Simulation summary

PBE+D3 predicts that Al2PbGeI2 (space group No. 156) has a near-Fermi-level density of states (DOS, window half-width ≈ 0.2 eV) of 0.295 states/eV per atom, a VRH shear modulus G of 9.45 GPa, a polycrystalline Young's modulus (Hill) of 25.34 GPa, an elastic stiffness c11 of 49.20 GPa, an elastic stiffness c12 of 32.83 GPa and an elastic stiffness c13 of 12.58 GPa.
DFT (PBEsol) gives a slab cut parallel to the (100) plane of intermetallic PdNi (about 13 Å thick ({111} on the underlying cubic axes)) a near-Fermi-level density of states (DOS, window half-width ≈ 0.2 eV) of 1.620 states/eV per atom, a spin polarisation of the electronic states near the Fermi level of -77.78 % and a maximum atom-resolved spin moment of 0.853 μ_B.
DFT-LDA predicts that the (110) facet of PdBiSb (palladium bismuth antimonide) (space group No. 2) (9.4 Å film) has a near-Fermi-level density of states (DOS, window half-width ≈ 0.2 eV) of 0.518 states/eV per atom.
WC predicts that the intermetallic NbW(010) surface (space group No. 67) (9.1 Å film) has a near-Fermi-level density of states (DOS, window half-width ≈ 0.2 eV) of 0.937 states/eV per atom.
RPBE gives the (001) surface of Au (space group Fm-3m) (12.2 Å film) a near-Fermi-level density of states (DOS, window half-width ≈ 0.2 eV) of 0.265 states/eV per atom.
DFT (PBE) gives a (11-20) film of Al4P2S3 (about 8 Å thick (on the ordered crystal's own axes), with Te for the outermost S) a near-Fermi-level density of states (DOS, window half-width ≈ 0.2 eV) of 0.410 states/eV per atom.
DFT (PBEsol) gives the Nb2Cr2CN(110) surface (space group No. 99) (8.6 Å film) (remark: doubtful) a near-Fermi-level density of states (DOS, window half-width ≈ 0.2 eV) of 0.617 states/eV per atom.
vdW-DF-cx gives the intermetallic SrBi3(111) surface (space group No. 221) (14.4 Å film) a near-Fermi-level density of states (DOS, window half-width ≈ 0.2 eV) of 0.617 states/eV per atom.
DFT (PBE) predicts that the (100) facet of Ni2InSb (nickel indium antimonide) (space group No. 31) (3.8 Å film) has a near-Fermi-level density of states (DOS, window half-width ≈ 0.2 eV) of 1.020 states/eV per atom.
DFT (PBEsol) predicts that Ti3Nb2N5 (titanium niobium nitride) (space group No. 71) has a near-Fermi-level density of states (DOS, window half-width ≈ 0.2 eV) of 0.443 states/eV per atom.
DFT (PBE) gives the L12 PdAu3(111) surface (space group No. 221) (4.7 Å film) (remark: doubtful) a near-Fermi-level density of states (DOS, window half-width ≈ 0.2 eV) of 0.591 states/eV per atom.
DFT-LDA predicts that the SbTiO3(11-20) surface (space group No. 160) (5.6 Å film) has a near-Fermi-level density of states (DOS, window half-width ≈ 0.2 eV) of 0.637 states/eV per atom and a maximum atom-resolved spin moment of 0.000 μ_B.